First-principles data

Fe3TiO6 (Cm) by r2SCAN+U (remark: the magnetic order is undecided) → net magnetic moment μ 0.07 μB per atom
copper oxyselenite (Cc) by r2SCAN+U+rVV10 → net magnetic moment μ 0.00 μB per atom [expt.: Cu2O(SeO3) (P213): saturation moment per atom = 0.151 μB (single crystal, 5 K, magnetometry)]
CrNi2Ir (P4/nmm) by r2SCAN → net magnetic moment μ 0.00 μB per atom
Sc2Te2Se (P-1) by r2SCAN+rVV10 → net magnetic moment μ 0.00 μB per atom
Ca3HfO5 (P-1) by r2SCAN → net magnetic moment μ 0.00 μB per atom
Rb3SeS2 (P321) by r2SCAN+rVV10 → net magnetic moment μ 0.00 μB per atom
SrRhO3 (Pnma) by PBEsol → net magnetic moment μ 0.00 μB per atom
cubic dicalcium stannide (Fm-3m) by r2SCAN → net magnetic moment μ 0.00 μB per atom
α-Fe2O(PO4) by r2SCAN+U → net magnetic moment μ 0.00 μB per atom
MgNi3S4 (R-3m) by r2SCAN → net magnetic moment μ 0.00 μB per atom
ScB3S6 (P-6c2) by r2SCAN+rVV10 → net magnetic moment μ 0.00 μB per atom
YPd3Bi3 (P63/mmc) by r2SCAN+rVV10 → net magnetic moment μ 0.00 μB per atom